We ran r2SCAN+rVV10 on an SnS-type monolayer of SnTe (at -1% biaxial strain, uniform polarization reversal at fixed lattice, at the transition state) (remark: not checked against measurements) and found that its d_min(Sn–Te) for Sn with CN = 5 is 2.90 angstrom and its largest Sn–Te interatomic distance for Sn with 5 neighbours is 3.26 angstrom.